{"compound": "reaction [Pd(OH)5(H2O)]⁻(aq) ⇌ [Pd(OH)6]²⁻(aq) + H⁺(aq)", "method": "r2SCAN-D4/SMD//B3LYP-D4 with 12 explicit outer waters", "remark": "the same calculation in ωB97M-V/SMD missed its lab check; the method's mean absolute error on like measurements is 2.6 log units", "ionisation constant pKa at 25 °C": 5.9}
{"compound": "CH3CH(CH3)O adsorbed on Al-terminated Al3Ti(110)", "method": "r2SCAN+rVV10//rev-vdW-DF2", "remark": "the same calculation in rev-vdW-DF2 missed its lab check", "ΔE_f (vs. CH4(g), H2O(g), H2(g)) [eV]": 0.76}
{"compound": "the gas-phase ligand exchange TaBr5 + SiH2Cl2 → TaHBr4 + SiHBrCl2", "method": "transition-state theory with Eckart tunneling on ωB97M-V//ωB97X-D3(BJ)", "remark": "not checked against measurements", "base-10 logarithm of the high-pressure-limit probability of reaction per collision at 100 °C": -15.1, "base-10 logarithm of the high-pressure-limit probability of reaction per collision at 200 °C": -13.2, "base-10 logarithm of the high-pressure-limit probability of reaction per collision at 300 °C": -11.9, "base-10 logarithm of the high-pressure-limit probability of reaction per collision at 400 °C": -11.0}
{"compound": "transition state for formation of SiH3SiHI2 and SiH4 from SiH2I2 and Si2H6 by homogeneous vapor-phase silylation", "system": "via the spin-singlet route", "method": "ωB97X-D3(BJ)", "forming Si–H bond length [Å]": 1.79, "Mayer bond index for the forming Si-H bond": 0.32}
{"compound": "gaseous Ta(NtBu)H3", "system": "name: (tert-butylimido)trihydridotantalum", "method": "ωB97M-V//ωB97X-D3(BJ)", "Ta 5d character of the excess-electron orbital in the relaxed anion [%]": 85, "H 1s character of the excess-electron orbital in the relaxed anion [%]": 6, "fraction of the excess-electron orbital not spanned by the occupied free-atom shells at the anion equilibrium geometry [%]": 4, "RMS radius of the excess-electron orbital in the relaxed anion [Å]": 1.6}
{"compound": "CuI(110)", "system": "reaction Cu(CO)2* + I* → Cu vacancy + CuI(CO)2(g) at a top Cu atom (originally bonded to 3 I), surface area of 1.52 nm² per cell", "method": "HSE06-D3(BJ)//r2SCAN+rVV10", "remark": "not checked against measurements; a state may be metastable; includes a rearrangement of the surface; the vacancy's form may be peculiar to r2SCAN+rVV10", "desorption energy of the etching product [eV]": 2.71}
{"compound": "bare cobalt(0001)", "system": "HfCl4 adsorbed on a full inhibitor layer of acetic acid (bound by AcOH → C2H3O2* + ½ H2; 6.8 per nm²), A = 1.47 nm² per cell", "method": "r2SCAN+rVV10", "smallest separation between an Hf atom of the molecule and an H atom of an inhibitor [Å]": 3.24, "z(Hf, precursor) − z(top heavy atom, undisturbed layer) [Å]": 3.5, "q_Bader of the adsorbed molecule [e]": -0.04}
{"compound": "CH3C(O)2N on the (111) surface of copper", "method": "rev-vdW-DF2", "remark": "some starts fell apart, so it may be short-lived", "maximum C–O bond distance in the adsorbate [Å]": 1.46}
{"compound": "S⁻ + TaS⁺ ion-pair channel of gas-phase TaS2 under electron impact", "method": "ωB97M-V//ωB97X-D3(BJ)", "remark": "not checked against measurements; a ground state's spin is unsure", "thermodynamic threshold (T = 0 K) [eV]": 10.57}
{"compound": "clean (110) surface of W", "system": "reaction BH3 → BH2* + H* (dissociative adsorption), A = 1.13 nm² per surface cell", "method": "rev-vdW-DF2//r2SCAN+rVV10", "remark": "not checked against measurements", "adsorption energy before reaction (negative if bound) [eV]": -3.13, "reaction energy ΔE, separated reactants → product [eV]": -3.11, "reaction energy relative to the separated reactants, product at the best site found [eV]": -3.37}
{"compound": "interstitial H near the interface of Si3N4 on the polar faces of Al0.25Ga0.75N", "system": "3.6 Å into the Al0.25Ga0.75N from interface 1, the metal face, (0001), of Al0.25Ga0.75N against Si3N4, bonded to 1 N at charge +1, bonded to 1 Al + 2 Ga at charge -1", "method": "TASK", "remark": "one site in one model; its depth differs with its charge; the same calculation in HSE06 missed its lab check", "Fermi level position above the Al0.25Ga0.75N VBM where the stable charge state changes between +1 and -1 [eV]": 2.50}
{"compound": "Al/Ir-terminated IrAl(110) with adsorbed Al(C2H5)Cl2", "method": "detailed balance with unit sticking on rev-vdW-DF2", "remark": "this method missed its lab check on binding energies", "log₁₀ of the desorption rate coefficient in s⁻¹ at 200 °C": -3.2, "log₁₀ of the desorption rate coefficient in s⁻¹ at 300 °C": 0.5, "log₁₀ of the desorption rate coefficient in s⁻¹ at 400 °C": 3.0}